Computed values

formula  system  functional  remark  net s spin on the atom (in its PAW sphere) [electrons]  net p spin on the atom (in its PAW sphere) [electrons]
a-InGaZnO₄ (low density, 5.24 g/cc)  O atom (neighbours Ga at 1.83 Å (which has 4 O), Ga at 1.88 Å (3 O), In at 2.09 Å (5 O); 3.16 Å from the defect) at an O vacancy (charge +1; the missing O was bonded to 2 Ga and 2 Zn; nearest metals Ga at 1.7 Å, Zn at 2.1 Å, Zn at 2.3 Å, Ga at 2.6 Å and Zn at 3.5 Å)  LAK on r2SCAN geometries  a learned potential made the glass; the structure isn't a minimum in HSE06; this form is never the stable one in HSE06  0.004  0.043